DFT results

YMoAs3 (space group P21/m); DFT (r2SCAN); mean nearest-neighbour (NN) distance of molybdenum for a coordination number of 5 2.464 Å
beta-zirconium molybdate; DFT (r2SCAN); mean nearest-neighbour (NN) distance of molybdenum for a coordination number of 5 1.875 Å
C6 Mo3 Ta1 Ti4 (space group P1); DFT (r2SCAN); mean nearest-neighbour (NN) distance of molybdenum for a coordination number of 5 2.164 Å